Computed values

DFT-r2SCAN predicts that α-Zr$_{5}$Si$_{4}$ has an unscreened plasma frequency of 2.3 eV, a r.m.s. band velocity at the Fermi level of 0.26 ×10⁶ m/s, an electronic density of states N(E$_{F}$) for both spin directions of 0.53 per eV per atom, an electron-phonon coupling strength of 0.36, a λ$_{tr}$ of 0.37 and a λ$_{tr}$-weighted median phonon energy of 20 meV.

DFT-r2SCAN gives Sc$_{3}$PtGa$_{5}$ [P$\bar{6}$2m] an unscreened plasma frequency of 2.6 eV, a r.m.s. band velocity at the Fermi level of 0.44 ×10⁶ m/s, an electronic density of states N(E$_{F}$) for both spin directions of 0.23 per eV per atom, an electron-phonon coupling strength of 0.16, a λ$_{tr}$ of 0.17 and a λ$_{tr}$-weighted median phonon energy of 22 meV.

DFT-r2SCAN gives ZrTiSbP [P6$_{3}$mc] a plasma energy ħω_p along a of 2.4 eV and a plasma frequency ω$_{p}$ along c of 2.1 eV.

DFT-r2SCAN gives 1T-TiTe$_{2}$ a plasma energy ħω_p along a of 2.9 eV and a plasma frequency ω$_{p}$ along c of 0.79 eV.

DFT-r2SCAN predicts that HfNi$_{2}$Si$_{2}$ [I4/mmm] has an unscreened plasma frequency of 5.5 eV, a r.m.s. band velocity at the Fermi level of 0.58 ×10⁶ m/s, an electronic density of states N(E$_{F}$) for both spin directions of 0.46 per eV per atom, an electron-phonon coupling strength of 0.30, a λ$_{tr}$ of 0.33 and a λ$_{tr}$-weighted median phonon energy of 16 meV.

DFT-r2SCAN predicts that La$_{3}$MgIn$_{2}$ [P$\bar{3}$m1] has an unscreened plasma frequency of 2.1 eV, a r.m.s. band velocity at the Fermi level of 0.26 ×10⁶ m/s, an electronic density of states N(E$_{F}$) for both spin directions of 0.76 per eV per atom, an electron-phonon coupling strength of 0.46, a λ$_{tr}$ of 0.54 and a λ$_{tr}$-weighted median phonon energy of 6.5 meV.

DFT-r2SCAN gives FeSi-type ZrSb an unscreened plasma frequency of 3.8 eV, a r.m.s. band velocity at the Fermi level of 0.54 ×10⁶ m/s, an electronic density of states N(E$_{F}$) for both spin directions of 0.44 per eV per atom, an electron-phonon coupling strength of 0.29, a λ$_{tr}$ of 0.30 and a λ$_{tr}$-weighted median phonon energy of 18 meV.

DFT-r2SCAN gives YRhAl [Pnma] an unscreened plasma frequency of 3.7 eV, a r.m.s. band velocity at the Fermi level of 0.41 ×10⁶ m/s, an electronic density of states N(E$_{F}$) for both spin directions of 0.60 per eV per atom, an electron-phonon coupling strength of 0.54, a λ$_{tr}$ of 0.54 and a λ$_{tr}$-weighted median phonon energy of 14 meV.